PBEsol on HSE06 geometries gives Pt on Ge's site in diamond-cubic Ge [Fd-3m] (at the measured lattice, charge +1, spin 1/2, about C3v symmetry) (remark: sensitive to the k-mesh) a net spin on all the Ge atoms of 0.80 electrons and a net spin on all the Pt atoms of 0.20 electrons.

DD-PBE0 on HSE06 geometries gives the Sn-H pair (Sn_Ge–Hᵢ) in zinc blende Si₀.₅Ge₀.₅ [No. 216] (ordered alloy, 0 charge state, total spin 1/2, near-C3v symmetry) (remark: this charge is never the stable one; sensitive to the k-mesh) a net spin on all the Ge atoms of 0.34 electrons, a net spin on all the H atoms of 0.04 electrons, a net spin on all the Si atoms of 0.43 electrons and a net spin on all the Sn atoms of 0.19 electrons.